AlGa5P3As3 [No. 25], +2% uniaxial strain along [001] by GGA-PBE (remark: doubtful) => effective mass of electrons 0.08 mₑ